r²SCAN with semicore states run on amorphous indium-gallium oxide (2:1 In:Ga), O atom (bonded to 3 In at 2.04 to 2.17 Å), undefected host, quenched structure no. 7 (remark: such values missed their lab check; a learned potential made the glass) finished: nuclear quadrupole coupling constant C_Q of ¹⁷O = 4.68 MHz
HSE06 on r²SCAN geometries run on amorphous In-Ga oxide (In:Ga = 1:5), O atom (bonded to 3 Ga; 2.52 Å from the defect) at an O vacancy with one H 3.0 Å away (charge -1; as H on metal; the missing O was bonded to 3 Ga; the metals nearest to the vacant site are Ga at 1.4 Å, Ga at 1.7 Å, Ga at 2.2 Å, Ga at 3.5 Å and Ga at 3.5 Å) (remark: such values missed their lab check; a learned potential made the glass; metals trap two of the electrons, and in HSE06 such forms are almost never as stable as charge +1; includes a lasting rearrangement of the glass) finished: nuclear quadrupole coupling constant C_Q of ¹⁷O = 4.52 MHz
HSE06 on r²SCAN geometries run on amorphous In-Ga-Zn oxide (In:Ga:Zn = 1:3:6), O atom (bonded to 1 Ga and 2 Zn; 3.88 Å from the defect) at an O vacancy (charge +2; the missing O was bonded to 1 Ga and 2 Zn; nearest metals Zn at 1.8 Å, Ga at 2.4 Å, Zn at 2.5 Å, Zn at 2.7 Å and Ga at 2.8 Å) (remark: such values missed their lab check; a learned potential made the glass; includes a lasting rearrangement of the glass) finished: nuclear quadrupole coupling constant C_Q of ¹⁷O = 4.59 MHz
B3LYP-D4/C-PCM with no outer waters run on [MoO3(HPO4)]²⁻ dianion in the aqueous phase, tetrahedral, singlet, ligand bound by 1 phosphoryl O, protonated at phosphoryl O; ligand, in any protonation state: phosphate finished: bond length from Mo to the phosphoryl O of the ligand = 1.921 Å, d(Mo–O_oxo) = 1.735 Å
HSE run on silicon, substitutional Te dopant neighboring a substitutional Bi dopant, total spin moment of 0 μB in the +3 charge state and 1 μB in the +2 charge state (remark: one charge is never the lowest (negative U); the pair isn't bound at some charges; other motions may carry the capture; such barriers missed their lab check, and real ones can be far lower) finished: ΔEb for e⁻ capture (Marcus), initial charge state +3 = 1.02 eV
rev-vdW-DF2 run on amorphous Si3N4 with 4.3 NH2 and 4.3 NH per nm², band of the torsion of NH2 bonded to Si (mixed with the wag of NH2 bonded to Si; one mode per cell) at the reacting site after the step N-H* + HfCl4 → N-HfCl3* + HCl, 1.2 nm² cell (remark: such values missed their lab check in r2SCAN+rVV10; one small patch, and a learned potential made the glass; the product may have lower forms; less sure, as it couples to atoms that were held) finished: harmonic frequency = 704 cm-1
LC-ωPBE-D3(BJ)/SMD//B3LYP-D4 run on water-induced Si–O bond scission in aqueous Si(OH)3-OSi(OH)2F (a molecular model of SiO2), in neat water with 3 additional explicit waters, associative route (remark: this method missed its lab check; in ωB97M-V/SMD it lies below a neighboring minimum, so is no barrier from that side) finished: G(TS2) − G(separated reactants) for H transfer at 25 °C = 69.3 kJ/mol, free energy of the third transition state (Si-O bond breaking with hydrogen transfer) with respect to the isolated reactants at 25 °C = 70.6 kJ/mol
HSEsol run on wurtzite ZnO [P63mc], Ga on Zn's site next to a vacancy of Zn, in its lowest form at each charge (remark: not checked against measurements) finished: relaxation volume in charge state 0 = 0.9 Å³, dE_f/dε for biaxial strain in the (001) plane, tension positive, q = 0 = 0 meV/%, minimum ∂E_form/∂ε over orientations, uniaxial tension along [100] with lateral relaxation, charge state 0 = -5 meV/%, strain derivative of the defect formation energy for uniaxial stress along [100] (tensile strain positive), charge state 0, maximum over defect orientations = 3 meV/%
HSE run on c-indium oxide, Ca incorporated on the In sublattice, 24d site, coordinated by 6 O at 2.19 Å on average, elemental reservoirs (remark: not checked against measurements) finished: formation energy with the Fermi level at midgap = -0.98 eV, stable charge state q at midgap EF = -1 e, formation energy E_f of the defect with charge +1 for a Fermi level at the top of the valence band = -1.66 eV, formation energy E_f of the defect with charge -1 for a Fermi level at the top of the valence band = 0.32 eV
r²SCAN+rVV10 run on hydroxylated hexagonal La2O3(0001) with 10.0 × 10¹⁴ OH per cm², band of the O-H stretch of OH bonded to three La (7 modes per cell), simulation cell of 1.2 nm² (remark: one of several forms of this termination) finished: mean bond length ⟨r⟩ of the stretching bonds = 0.962 Å, Cartesian interatomic force constant along the bond = 49.9 eV/Å²
RPBE on r²SCAN geometries run on clean W(100), one impact of a neutral 25 eV He atom, normal incidence, impact line 1.18 Å from one top W atom and 1.79 Å from another top W atom, slab at 0 K, at peak force on the projectile (remark: not checked against measurements; one trajectory, not a mean) finished: system potential energy measured from that of the unperturbed target and the free projectile = 20.63 eV
LC-ωPBE-D3(BJ)/SMD//B3LYP-D4 run on aqueous cleavage of the Si-O bond of SiF3-OAl(OH)3⁻ (a cluster model of a silicate of Al) by water, in neat water with 3 additional explicit waters, associative route (remark: this method missed its lab check; in ωB97M-V/SMD it lies below a neighboring minimum, so is no barrier from that side; includes the metal's uptake of water; the metal may hold too few waters; forms with a further bridge, which can be much lower, were left out) finished: TS5 Gibbs free energy w.r.t. reactants at infinite separation (H transfer, 25 °C) = 25.3 kJ/mol
r²SCAN ΔSCF on r²SCAN+rVV10 geometries run on β-Ga2O3 (010) surface without adsorbates, surface Ga atom (bonded to 3 O, and to Cl of the adsorbate; 0.1 Å below the adsorbate-free surface's top heavy atom; one of 4 alike) beside reacted Si2Cl6 (split into Cl4Si2 (on O) and 2 × Cl (on Ga)), adsorption density 0.73 nm⁻² (remark: its lab check passed, but had no case like this; the surface is metastable, as it has a lower form; its calibration, in a metal, may not carry over; other products may be lower) finished: EB(Ga 2p3/2) (adsorbate-free surface E_vac = 0, calibrated to one experimental line) = 1123.43 eV
GGA-PBEsol run on a 6-atom Bi cluster on monolayer MoTe2, unreacted with the surface (remark: the same calculation in r2SCAN+rVV10 missed its lab check; the flat form isn't level) finished: heaped or upright form energy, taken relative to the flat-lying form = -1.76 eV
DD-RSH-CAM run on tellurobismuthite (bismuth telluride), Ag interstitial finished: closest silver–tellurium distance, charge state +1 = 2.95 Å
HISS run on missing As atom near the Al2O3/In0.5Ga0.5As(001) interface, As-terminated on the In0.5Ga0.5As side, at 6.8 Å into In0.5Ga0.5As off interface 1, the As-terminated In0.5Ga0.5As (001) upper face bordering Al2O3, with bonds to 2 Ga and 2 In (remark: one site in one model; one charge is only metastable; includes a wider rearrangement of the stack; the same calculation in HSE06 missed its lab check) finished: thermodynamic charge-state transition energy (-1/-2) from the valence band top of In0.5Ga0.5As = 1.33 eV